Simulation summary

- alpha-AlF3 in R-3c, temperature: 300, grain: 20: r2SCAN r2SCAN BTE lattice thermal conductivity along c at room temperature 25.51 W m⁻¹ K⁻¹; vs lab value: AlF3 (phase not stated): thermal conductivity = 0.31 W/(m K) (cross-plane, 0.194-0.544 um film on sapphire)